Formula; Symmetry; System; Theory; Remark; Result
Ca1 Ge1 Mg1; F-43m, No. 216; -; DFT-PBE; -; "single-crystal elastic constant C44 23.12 GPa; VRH Poisson's ratio 0.219; longitudinal sound velocity vl (polycrystalline) 5.213 km/s; transverse sound velocity vt of the polycrystalline aggregate 3.126 km/s; Debye temperature ΘD from the average sound velocity 347.0 K"
TiNiGa; P-62m; -; DFT-PBEsol; -; formation enthalpy -0.60 eV atom⁻¹
C2 Cr1 Ti1; R-3m, No. 166; -; DFT (r2SCAN); -; density of electronic states g(E) within roughly 0.4 eV on either side of the Fermi level 0.532 states/eV per atom
Bi1 Sb1 Te3; P2/m, No. 10; -; DFT (LDA); doubtful: the gap is so narrow that the bands may be crossed or inverted; calculated minimum direct band gap 0.062 eV
InAlNSb; R3m; Ge substituting for Sb, 1 in 7; DFT-PBEsol; -; ΔE_sub -0.01 eV
Ga4Al3InO12; R3; -; MACE-MPA-0 (machine-learned potential); -; formation enthalpy -2.36 eV atom⁻¹
In1 N3 Sc2; P21/m, No. 11; -; DFT (LDA); -; formation enthalpy -1.76 eV atom⁻¹
Bi1 Cu1 O1 Te1(1 0 0) surface; P4/nmm, No. 129; t_film = 10.0 Å; DFT (r2SCAN); -; surface energy 0.38 J/m^2